Computed values

Within HSE06, a nearest-neighbor Ba_Hf–Sn_Hf pair in monoclinic hafnium dioxide (remark: some electrons of Ba_Hf–Sn_Hf(-4) may be the host's own; the host may rearrange around Ba_Hf–Sn_Hf(-4)) is found to have a net magnetic moment of the defect with charge -4 of 0 μ_B.